PBEsol on HSE06 geometries run on monoclinic ZrO2 (P21/c), Nb on Zr's site, charge -1, spin 1, about C1 symmetry, nucleus: Zr with 7 O at 2.05 to 2.29 Å, 3.43 Å from the atom with the most spin (remark: hardly checked against measurements for such a metal; the isotropic part lacks core polarization) finished: axial hyperfine parameter b of ⁹¹Zr (defined by A∥ = a + 2b) = 0.16 MHz